Simulation summary

* Rb2KMn3Br9 (R-3m): r2SCAN+U+rVV10 bromine 4p occupation number per atom 5.7, occupied Br 4p band centre relative to the VBM -1.91 eV
* K2Cu3CoF12 (#2): r2SCAN+U potassium 3p occupation number per atom 6.0, occupied K 3p band centre relative to the VBM -10.57 eV, copper 3d occupation number per atom 8.9, occupied Cu 3d band centre relative to the VBM -3.76 eV, cobalt 3d occupation number per atom 6.6, occupied Co 3d band centre relative to the VBM -5.09 eV
* CuMgRhF6 (#102): r2SCAN copper 3d occupation number per atom 9.7, occupied Cu 3d band centre relative to the VBM -0.56 eV, rhodium 4d occupation number per atom 7.2, occupied Rh 4d band centre relative to the VBM -3.08 eV, fluorine 2p occupation number per atom 5.7, occupied F 2p band centre relative to the VBM -6.46 eV
* La2Pt4CuAl3 (P-4m2): r2SCAN copper 3d occupation number per atom 9.7, DOS-weighted average of E − E_F over occupied Cu 3d states -2.79 eV, aluminum 3p occupation number per atom 2.1, DOS-weighted average of E − E_F over occupied Al 3p states -3.35 eV
* LaSc2Ni9 (#194): r2SCAN nickel 3d occupation number per atom 8.9, DOS-weighted average of E − E_F over occupied Ni 3d states -1.93 eV
* Ba2AuIn5 (Cmcm): r2SCAN indium 5p occupation number per atom 2.3, DOS-weighted average of E − E_F over occupied In 5p states -2.68 eV
* Gd5Si3 (#193): r2SCAN gadolinium 5d occupation number per atom 2.1, DOS-weighted average of E − E_F over occupied Gd 5d states -1.86 eV, gadolinium 4f occupation number per atom 7.0, DOS-weighted average of E − E_F over occupied Gd 4f states -5.28 eV, silicon 3p occupation number per atom 3.1, DOS-weighted average of E − E_F over occupied Si 3p states -1.79 eV
* Fr4TiSe4 (I-42m): r2SCAN+rVV10 titanium 3d occupation number per atom 2.7, occupied Ti 3d band centre relative to the VBM -1.41 eV, selenium 4p occupation number per atom 5.0, occupied Se 4p band centre relative to the VBM -1.06 eV
* LuAgSi (#189): r2SCAN silicon 3p occupation number per atom 3.3, DOS-weighted average of E − E_F over occupied Si 3p states -2.90 eV
* Sc2MgPd (#123): r2SCAN scandium 3d occupation number per atom 1.9, DOS-weighted average of E − E_F over occupied Sc 3d states -1.52 eV, palladium 4d occupation number per atom 9.3, DOS-weighted average of E − E_F over occupied Pd 4d states -3.35 eV
* Mg4NiAu2 (R-3m): r2SCAN nickel 3d occupation number per atom 9.1, DOS-weighted average of E − E_F over occupied Ni 3d states -1.31 eV, gold 5d occupation number per atom 9.8, DOS-weighted average of E − E_F over occupied Au 5d states -5.20 eV
* LuMnGe2 (#65): r2SCAN germanium 4s occupation number per atom 1.4, DOS-weighted average of E − E_F over occupied Ge 4s states -8.78 eV, germanium 4p occupation number per atom 3.0, DOS-weighted average of E − E_F over occupied Ge 4p states -3.08 eV
* (NO2)AsF6 (#12): r2SCAN+rVV10 arsenic 4s occupation number per atom 0.6, occupied As 4s band centre relative to the VBM -8.27 eV, arsenic 4p occupation number per atom 0.9, occupied As 4p band centre relative to the VBM -4.56 eV, nitrogen 2p occupation number per atom 2.2, occupied N 2p band centre relative to the VBM -9.54 eV
* Na3Fe2PdO6 (#12): r2SCAN+U iron 3d occupation number per atom 5.7, occupied Fe 3d band centre relative to the VBM -6.36 eV, palladium 4d occupation number per atom 8.2, occupied Pd 4d band centre relative to the VBM -3.28 eV, oxygen 2p occupation number per atom 5.2, occupied O 2p band centre relative to the VBM -3.33 eV
* PbUTe2O8 (#14): r2SCAN+rVV10 uranium 5f occupation number per atom 2.5, occupied U 5f band centre relative to the VBM -2.00 eV, tellurium 5s occupation number per atom 1.4, occupied Te 5s band centre relative to the VBM -7.83 eV, tellurium 5p occupation number per atom 1.9, occupied Te 5p band centre relative to the VBM -3.96 eV
* Nb5Si2As (#140): r2SCAN arsenic 4p occupation number per atom 3.5, DOS-weighted average of E − E_F over occupied As 4p states -4.90 eV
* Ga4Sb2O9 (#55): r2SCAN antimony 5p occupation number per atom 1.5, occupied Sb 5p band centre relative to the VBM -3.36 eV, oxygen 2p occupation number per atom 5.0, occupied O 2p band centre relative to the VBM -2.94 eV
* Cu3B2P2O9(HPO4)(OH)2 (#9): r2SCAN+U phosphorus 3p occupation number per atom 1.1, occupied P 3p band centre relative to the VBM -5.95 eV, oxygen 2p occupation number per atom 5.0, occupied O 2p band centre relative to the VBM -3.69 eV
* Sc3Pd2Ga (#123): r2SCAN scandium 3d occupation number per atom 1.8, DOS-weighted average of E − E_F over occupied Sc 3d states -2.25 eV, palladium 4d occupation number per atom 9.3, DOS-weighted average of E − E_F over occupied Pd 4d states -3.67 eV, gallium 4s occupation number per atom 1.3, DOS-weighted average of E − E_F over occupied Ga 4s states -6.55 eV
* Pd4InBi (#12): r2SCAN bismuth 6s occupation number per atom 1.8, DOS-weighted average of E − E_F over occupied Bi 6s states -10.97 eV, bismuth 6p occupation number per atom 3.0, DOS-weighted average of E − E_F over occupied Bi 6p states -3.78 eV
* CaCuGe (Pnma): r2SCAN copper 3d occupation number per atom 9.8, DOS-weighted average of E − E_F over occupied Cu 3d states -3.11 eV, germanium 4s occupation number per atom 1.6, DOS-weighted average of E − E_F over occupied Ge 4s states -8.54 eV, germanium 4p occupation number per atom 3.8, DOS-weighted average of E − E_F over occupied Ge 4p states -2.49 eV
* Rb3Ag2SrF9 (#12): r2SCAN rubidium 4p occupation number per atom 6.0, occupied Rb 4p band centre relative to the VBM -9.50 eV, silver 4d occupation number per atom 9.3, occupied Ag 4d band centre relative to the VBM -2.77 eV, fluorine 2p occupation number per atom 5.7, occupied F 2p band centre relative to the VBM -3.34 eV
* FeSn3Te (#221): r2SCAN+rVV10 iron 3d occupation number per atom 7.2, occupied Fe 3d band centre relative to the VBM -1.38 eV, tin 5s occupation number per atom 1.6, occupied Sn 5s band centre relative to the VBM -6.85 eV, tin 5p occupation number per atom 2.2, tellurium 5s occupation number per atom 1.9
* Li3LuS3 (#148): r2SCAN lutetium 5d occupation number per atom 1.9, lutetium 4f occupation number per atom 14, occupied Lu 4f band centre relative to the VBM -3.62 eV, sulfur 3p occupation number per atom 5.1, occupied S 3p band centre relative to the VBM -1.69 eV